Fluorine replacing oxygen in monoclinic zirconium(IV) oxide [P21/c] (charge 0, spin 1/2, on the O site with 3 Zr at a mean 2.09 Å, about C1 symmetry, nucleus: Zr with 7 O at 2.03 to 2.29 Å, 3.95 Å from the atom with the most spin) was studied in PBEsol on HSE06 geometries (remark: hardly checked against measurements for such a metal; much of the isotropic part may be the PAW potential's error; the isotropic part is numerically unsure by about 3 MHz; the orbital term is left out, and may be large; the isotropic part lacks core polarization), where its a_iso(⁹¹Zr) equals 6.90 MHz.
Aluminum replacing zirconium complexed with a missing oxygen atom in ordered Hf0.5Zr0.5O2 [Pc] (polar orthorhombic phase, Hf and Zr in alternate (001) planes, charge +2, spin 1/2, on the O site with 2 Hf and 2 Zr at a mean 2.19 Å, about C1 symmetry, nucleus: Zr with 7 O at 2.04 to 2.51 Å, 2.51 Å from the atom with the most spin) was studied in DD-PBE0 on HSE06 geometries (remark: the isotropic part is numerically unsure by about 3 MHz; the isotropic part lacks core polarization), where its a_iso(⁹¹Zr) equals 4.31 MHz.
Within DD-PBE0 on HSE06 geometries, a missing silicon atom in zircon-type ZrSiO4 (charge -1, spin 1/2, about C1 symmetry, nucleus: Zr with 8 O at 1.98 to 2.39 Å, 3.21 Å from the atom with the most spin) (remark: the state is in doubt; the isotropic part is numerically unsure by about 3 MHz; the isotropic part lacks core polarization) is found to have an a_iso(⁹¹Zr) of 3.80 MHz.